First-principles data

| crystal | symmetry | system | theory | remark | result |
|---|---|---|---|---|---|
| Ru3Zr3Si2Ge | P-6, #174 | - | PBEsol | - | density of states within about 0.4 eV of the Fermi energy 0.499 states/eV per atom; configurational energy relative to the ordered P-62m structure containing 50% unlike pairs -53.14 meV atom⁻¹ |
| Hf6Zn4CdSi | Cmmm | - | PBEsol | - | density of states within about 0.4 eV of the Fermi energy 0.699 states/eV per atom; Hill shear modulus 44.29 GPa; polycrystalline Young's modulus (Hill) 118.3 GPa; Poisson's ratio ν_H in the Hill approximation 0.336; longitudinal sound speed in the polycrystalline material 3.942 km/s; transverse acoustic velocity v_T in polycrystalline form 1.959 km/s |
| Hf3WS4Se4 | Cc, #9 | - | r²SCAN | - | density of states within about 0.4 eV of the Fermi energy 0.436 states/eV per atom; energy relative to the R3m ordering 9.789 meV atom⁻¹ |
| W3TaS7Te | P3m1, #156 | -1.5% strain applied along the [11-20] axis | r²SCAN+D3(BJ) | - | density of states within about 0.4 eV of the Fermi energy 0.211 states/eV per atom; E(ε) − E(0) 3.054 meV atom⁻¹; uniaxial normal stress (compression negative) -3.400 GPa |
| Fe9PdCo2 | P4/mmm, #123 | - | AM05 | - | density of states within about 0.4 eV of the Fermi energy 0.798 states/eV per atom; spin polarization near the Fermi level -29.19 %; maximum atom-resolved spin moment 2.662 μ_B |
| C4H12AgN2O6 | C2/c, #15 | - | AM05+SOC | - | density of states within about 0.4 eV of the Fermi energy 0.109 states/eV per atom |
| TaNb3S8 | Imm2 | at 3 GPa | optB88-vdW | - | density of states within about 0.4 eV of the Fermi energy 0.686 states/eV per atom |
| Ir4Fe3Si | I4/mmm, #139 | - | OFR2 | - | density of states within about 0.4 eV of the Fermi energy 0.543 states/eV per atom; maximum atom-resolved spin moment 3.056 μ_B |
| W3Cr3C2N4 | P3m1 | - | WC | - | density of states within about 0.4 eV of the Fermi energy 0.699 states/eV per atom; spin polarization near the Fermi level 35.12 %; maximum atom-resolved spin moment 2.470 μ_B |
| In5Au3Ag3Sn | P3m1, #156 | - | HSEsol | doubtful | density of states within about 0.4 eV of the Fermi energy 0.358 states/eV per atom |
| Ni7Co2Fe3 | C2, #5 | - | HSE06 | - | density of states within about 0.4 eV of the Fermi energy 0.199 states/eV per atom; spin polarization near the Fermi level 8.99 %; maximum atom-resolved spin moment 3.372 μ_B |
| ordered Mg0.5Cd0.5Zn2Rh4Sn | I4/mmm, #139 | same cell size and shape as MgCdRh8Zn4Ge2 | HSE06 | - | density of states within about 0.4 eV of the Fermi energy 0.249 states/eV per atom |
| Cu2Lu2S5 | P4_2/m, #84 | - | HSEsol | - | density of states within about 0.4 eV of the Fermi energy 0.232 states/eV per atom |
| BiBaPS4 | C2/m, #12 | same cell size and shape as BaBiBS4 | LDA | - | density of states within about 0.4 eV of the Fermi energy 0.225 states/eV per atom |
| Fe2VC | Pna2_1, #33 | -0.75% strain applied along the [100] axis | r²SCAN | doubtful | density of states within about 0.4 eV of the Fermi energy 0.614 states/eV per atom; spin polarization near the Fermi level -34.47 %; maximum atom-resolved spin moment 2.332 μ_B; E(ε) − E(0) 0.479 meV atom⁻¹; uniaxial normal stress (compression negative) -1.785 GPa |
| AlFe14Mn | Cmmm, #65 | +1.5% strain applied along the [001] axis | r²SCAN | - | density of states within about 0.4 eV of the Fermi energy 0.746 states/eV per atom; spin polarization near the Fermi level -17.84 %; maximum atom-resolved spin moment 2.597 μ_B |